Calculated properties

r2SCAN+rVV10 predicts that a tetragonal P4mm BaTiO3(001) ferroelectric capacitor with Pt(001) electrodes under short-circuit boundary conditions (17 cation planes thick, ending in TiO2, fcc Pt strained to fit the film, abrupt single-domain model, with Sn in place of all the outermost cations at its top interface, polarized toward the top interface, reached by spontaneous reversal from the opposite polarity, at the interface that the polarization points toward) (remark: not checked against measurements) has a film–electrode spacing, measured from the outermost cations to the first electrode plane of 2.17 Å, a Δz_buckling (first electrode layer) of 0.00 Å, a QTAIM charge per unit area on the closer half of the electrode of -1.29 e/nm², an average net Bader charge of the outermost O in the film of -1.22 e and a largest outward offset of the film's O from its terminal cation layer of -0.47 Å. r2SCAN+rVV10 predicts that a shorted capacitor of polar (Pca21) Hf0.5Zr0.5O2 (001) between Ti-ended TiN(111) electrodes (8 cation planes thick, ordered alloy, rock-salt TiN strained to fit the film, single domain, polarization counted from cubic fluorite, with Sn in place of all the outermost cations at its top interface, polarized away from the top interface, at the interface that the polarization points away from) (remark: not checked against measurements; an interface reacted; the film became distorted at an interface; the film reconstructed here) has a film–electrode spacing, measured from the outermost cations to the first electrode plane of 2.70 Å, a Δz_buckling (first electrode layer) of 0.20 Å, a QTAIM charge per unit area on the closer half of the electrode of 9.53 e/nm², an average net Bader charge of the outermost O in the film of -1.31 e and a largest outward offset of the film's O from its terminal cation layer of 1.67 Å.